* fcc Pd: GGA-PBE average DOS within approximately ±0.2 eV of the Fermi level 2.223 states/eV per atom, Fermi-surface average of vF 2.763 10⁵ m/s
* W₂Mo₂Se₆TeS [P3m1, #156]: PET-OMAD-S+D3(BJ) (machine-learned potential) enthalpy of formation -0.6 eV/atom
* HgZrS3 [R-3c]: GGA-PBEsol harmonic mean of the directional hole effective masses 0.427 m_0, G_VRH 26.73 GPa, VRH-averaged elastic modulus E 72.79 GPa, elastic stiffness c11 147.8 GPa, elastic stiffness c12 84.75 GPa
* Sn₂S₂SeTe [P3m1, #156], neutral vacancy on the Se sublattice, vs. pure elements, 24 atoms/cell: vdW-DF-C09 (remark: doubtful: it includes the strain energy of another functional's geometry) defect formation energy 1.5 eV